According to DFT (r2SCAN), an interstitial O2 molecule in amorphous In-Ga-Zn oxide (In:Ga:Zn = 1:1:2) (charge 0, as a triplet O2 molecule, with O bonded to no metal, and O bonded to no metal) (remark: a learned potential made the glass) has a length of the O-O bond of 1.209 Å, a highest harmonic LVM wavenumber of the defect in a rigid host of 1536 cm-1 and an average partial charge of that oxygen from Bader analysis of -0.07 e.

According to DFT (r2SCAN), O2 as a molecular interstitial in an amorphous oxide with cation composition In:Zn = 2:1 (charge 0, as a triplet O2 molecule, with O bonded to Zn at 2.20 Å, and O bonded to Zn at 2.22 Å) (remark: a learned potential made the glass) has a length of the O-O bond of 1.233 Å, a highest harmonic LVM wavenumber of the defect in a rigid host of 1360 cm-1 and an average partial charge of that oxygen from Bader analysis of -0.14 e.

According to DFT (r2SCAN), an interstitial O2 molecule in amorphous In-Ga-Zn oxide (In:Ga:Zn = 4:2:3) (charge 0, as a triplet O2 molecule, with O bonded to In at 2.51 Å, In at 2.64 Å, and O bonded to no metal) (remark: a learned potential made the glass) has a length of the O-O bond of 1.236 Å, a highest harmonic LVM wavenumber of the defect in a rigid host of 1359 cm-1 and an average partial charge of that oxygen from Bader analysis of -0.12 e.

According to DFT (r2SCAN), a single O2 molecule in an interstitial position in amorphous InGaZnO4 cooled from the melt at 270 K/ps (charge -1, as a superoxide ion, with O bonded to no metal, and O bonded to In at 2.19 Å, In at 2.46 Å) (remark: a learned potential made the glass) has a length of the O-O bond of 1.330 Å, a highest harmonic LVM wavenumber of the defect in a rigid host of 1155 cm-1 and an average partial charge of that oxygen from Bader analysis of -0.40 e.

According to DFT (r2SCAN), interstitial O in amorphous In-Zn-O with an In/Zn atomic ratio of 1/1 (charge 0, as a peroxide ion, with O bonded to Zn at 1.94 Å, In at 2.22 Å, Zn at 2.38 Å, and O bonded to Zn at 1.95 Å, In at 2.28 Å, Zn at 2.47 Å) (remark: a learned potential made the glass) has a length of the O-O bond of 1.509 Å, a highest harmonic LVM wavenumber of the defect in a rigid host of 844 cm-1 and an average partial charge of that oxygen from Bader analysis of -0.72 e.

At the DFT (r2SCAN) level, interstitial O in amorphous Ga2O3 (charge 0, as a peroxide ion, with O bonded to Ga at 1.86 Å, Ga at 2.16 Å, and O bonded to Ga at 1.90 Å, Ga at 2.16 Å) (remark: a learned potential made the glass) shows a length of the O-O bond of 1.464 Å, a highest harmonic LVM wavenumber of the defect in a rigid host of 935 cm-1 and an average partial charge of that oxygen from Bader analysis of -0.71 e.

At the DFT (r2SCAN) level, an interstitial O2 molecule in amorphous In-Ga-Zn oxide (In:Ga:Zn = 3:1:1) (charge -1, as a superoxide ion, with O bonded to In at 2.32 Å, In at 2.33 Å, and O bonded to In at 2.46 Å) (remark: a learned potential made the glass) shows a length of the O-O bond of 1.315 Å, a highest harmonic LVM wavenumber of the defect in a rigid host of 1202 cm-1 and an average partial charge of that oxygen from Bader analysis of -0.40 e.

At the DFT (r2SCAN) level, O2 as a molecular interstitial in an amorphous oxide with cation composition Ga:Zn = 1:2 (charge -1, as a superoxide ion, with O bonded to Zn at 2.11 Å, Zn at 2.33 Å, and O bonded to Zn at 2.15 Å) (remark: a learned potential made the glass) shows a length of the O-O bond of 1.325 Å, a highest harmonic LVM wavenumber of the defect in a rigid host of 1181 cm-1 and an average partial charge of that oxygen from Bader analysis of -0.39 e.

At the DFT (r2SCAN) level, interstitial O in amorphous In-Zn oxide (In:Zn = 1:3) (charge 0, as a peroxide ion, with O bonded to Zn at 1.94 Å, Zn at 2.08 Å, Zn at 2.15 Å, and O bonded to Zn at 1.99 Å, Zn at 2.14 Å, Zn at 2.29 Å) (remark: a learned potential made the glass) shows a length of the O-O bond of 1.475 Å, a highest harmonic LVM wavenumber of the defect in a rigid host of 878 cm-1 and an average partial charge of that oxygen from Bader analysis of -0.71 e.

According to DFT (r2SCAN), a +2 charged peroxide defect (self-trapped holes) in amorphous indium gallium zinc oxide (In:Ga:Zn = 2:3:1) (charge +2, as a peroxide ion, with O bonded to Ga at 1.94 Å, In at 2.17 Å, and O bonded to Ga at 2.07 Å, In at 2.49 Å) (remark: a learned potential made the glass) has a length of the O-O bond of 1.475 Å, a highest harmonic LVM wavenumber of the defect in a rigid host of 864 cm-1 and an average partial charge of that oxygen from Bader analysis of -0.71 e.

According to DFT (r2SCAN), oxygen interstitial defect in amorphous In-Ga-Zn oxide of metal composition In:Ga:Zn = 10:1:1 (charge 0, as a peroxide ion, with O bonded to In at 2.23 Å, In at 2.25 Å, and O bonded to Zn at 1.97 Å, In at 2.26 Å, In at 2.41 Å) (remark: a learned potential made the glass) has a length of the O-O bond of 1.470 Å, a highest harmonic LVM wavenumber of the defect in a rigid host of 900 cm-1 and an average partial charge of that oxygen from Bader analysis of -0.71 e.

At the DFT (r2SCAN) level, the +2 charge state of a peroxide created by self-trapping of holes in a-In-Zn-O (In-to-Zn ratio of 1 to 5) (charge +2, as a peroxide ion, with O bonded to Zn at 1.99 Å, Zn at 2.11 Å, and O bonded to Zn at 2.00 Å, Zn at 2.07 Å, Zn at 2.13 Å) (remark: a learned potential made the glass; the holes would rather be in the valence band) shows a length of the O-O bond of 1.530 Å, a highest harmonic LVM wavenumber of the defect in a rigid host of 788 cm-1 and an average partial charge of that oxygen from Bader analysis of -0.71 e.